[PBEsol] MnOsCoNi5 in Pmm2: volume = 11.1 Å³ per atom
[PBE+D3(BJ)] La2AlAs3 in P-6m2: computed bandgap energy = 0.00 eV
[PBEsol] SnGeSe4 in P21/c, +0.8% uniaxial strain along [010] (remark: doubtful): DOS near E_F (about ±0.4 eV) = 0.230 states/eV per atom
[PBEsol] GdPtHgZn in F-43m: DOS near E_F (about ±0.2 eV) = 0.570 states/eV per atom, Fermi-surface average of v_F = 6.896 10⁵ m/s, spin polarisation near the Fermi level = -1.99 %, maximum site-projected spin moment = 6.975 μB
[mBJ] LiPZr2O6 in P4/mmm: conduction-band effective mass = 0.64 m0
[GLLB-SC] 6H-carborundum in P63mc, +3% (0001) biaxial strain: conduction-band effective mass = 0.43 m0 [experiment: unstrained SiC (6H, P63mc): electron mass 0.69 m_e]
[PBE] lithium bismuthate (LiBiO3) in R-3c: volume = 12.4 Å³ per atom
[PBEsol] AuCuSnSb in P3m1: formation energy from the elements = -0.11 eV/atom
[SevenNet-0 (machine-learned potential)] cobalt monoxide (CoO) in P42/mmc: lowest zone-center optical phonon frequency (negative if imaginary) = 98.24 1/cm
[HSE06@PBE] Te3MoO12 in P4/m: computed bandgap energy = 2.00 eV
[PBE] In2Ag4Cl5Br in P3m1, +2% (10-10) biaxial strain: conduction-band effective mass = 0.41 m0
[r2SCAN] Cu4GaAsO8 in I-4m2: maximum site-projected spin moment = 0.668 μB
[PBE0@PBE] WMo2S4Se2 in P3m1, ε = +2.25% along [1-100], all other strain components zero: computed bandgap energy = 1.62 eV
[r2SCAN+SOC] MgCd5Se3Te3 in P3m1: hole eff. mass (directional harmonic avg.) = 0.248 m0
[PET-OMat-S (machine-learned potential)] In3AlP2As2 in Pmm2, +3% (001) biaxial strain: volume = 27.1 Å³ per atom
[PBEsol] Pb2TiSnO6 in Pmm2, -1.5% (001) biaxial strain: maximum distance from Pb to its first-shell neighbors = 2.828 Å, (001) out-of-plane strain = 2.600 %
[SCAN] Cr3GaP in Pm-3m: DOS near E_F (about ±0.2 eV) = 0.671 states/eV per atom, spin polarisation near the Fermi level = 44.58 %, maximum site-projected spin moment = 2.876 μB
[optB86b-vdW+U] TaVO5 in P4/nmm: computed minimum direct band gap = 2.134 eV
[SevenNet-0 (machine-learned potential)] InGa in Pm-3m: volume = 23.7 Å³ per atom
[revPBE] MnNiH4 in Cmmm: DOS near E_F (about ±0.2 eV) = 0.218 states/eV per atom, spin polarisation near the Fermi level = -20.72 %, maximum site-projected spin moment = 2.600 μB
[PBE] SnGeSi14 in P-42m: lowest zone-center optical phonon frequency (negative if imaginary) = 85.67 1/cm
[PBEsol] In2GeSiO7 in Cm, +2% biaxial strain in the (001) plane: a = 6.713 Å, b-axis lattice constant = 8.921 Å, c-axis length = 4.764 Å, theoretical density = 5.287 g/cm3, average distance from each atom to its closest neighbor = 1.765 Å, minimum distance from Si to its nearest neighbors = 1.618 Å
[r2SCAN] CdHgSe2 in P-4m2, +1% (001) biaxial strain: volume = 29.4 Å³ per atom
[PBE] Ni2Cu2N in P4/mmm, uniaxial strain ∥ [110]: +1.6%: maximum site-projected spin moment = 0.265 μB
[MACE-MPA-0 (machine-learned potential)] Fe2CoPt in Amm2, -1.5% uniaxial strain along [001]: volume = 12.9 Å³ per atom
[SCAN] Pd4GeSi in P-6m2, at 4.5 GPa: DOS near E_F (about ±0.2 eV) = 0.451 states/eV per atom
[PBE] Zr2VTiSe8, 2D sheet (remark: doubtful): DOS near E_F (about ±0.2 eV) = 0.391 states/eV per atom
[MACE-MPA-0 (machine-learned potential)] Ni4PtGe in P-6m2 (remark: without LO-TO splitting): ω_max(Γ) = 262 1/cm
[PBEsol] SiO2 in P213, -2.4% uniaxial strain along [110]: theoretical density = 2.232 g/cm3, average distance from each atom to its closest neighbor = 1.615 Å, minimum distance from O to its nearest neighbors = 1.605 Å, maximum distance from O to its first-shell neighbors = 1.622 Å, average Poisson strain = -0.401 % [experiment: unstrained SiO2 (phase not stated): density 2.65 g/cm³ (crystalline)]
[rev-vdW-DF2] α-SnSe in Pnma, +0.5% uniaxial strain along [100]: E_strain = 0.104 meV atom⁻¹, applied uniaxial stress (σ > 0 for tension) = 0.271 GPa
[r2SCAN] BaCaSb4 in Pm (remark: doubtful): DOS near E_F (about ±0.2 eV) = 0.166 states/eV per atom
[PBE] WMo3N4 in P-3m1, +2% biaxial strain in the (0001) plane, other dimensions held: DOS near E_F (about ±0.2 eV) = 0.402 states/eV per atom, E_strain = 19.62 meV atom⁻¹, average of the two in-plane principal stresses (tension taken as positive) = 14.74 GPa